Simulation summary

crystal & space group & case & theory & result \\
\hline
CrZrV$_{2}$O$_{6}$ & R3 & - & r2SCAN & Debye mean of the sound speeds 4.56 km/s; highest sound speed in any direction 8.19 km/s; lowest sound speed in any direction 3.68 km/s; acoustic impedance of a polycrystal 41.3 MRayl; least lattice thermal conductivity at 300 K by Cahill's model 1.39 W/(m K) \\
BeSiAs$_{2}$ & P-42c & - & r2SCAN & formation energy -0.29 eV/atom \\
CaHf$_{2}$O$_{2}$N$_{2}$ & R-3m & - & HSE06 & calculated least direct gap 3.45 eV \\
BaBi$_{2}$O$_{4}$ & C2/m & gap: own, wavelength: 193, period: 100, width: 30, height: 150 & Meep, on r²SCAN+rVV10 & wire-grid extinction ratio at 193 nm 36.8 dB; wire-grid transmittance at 193 nm 28 % \\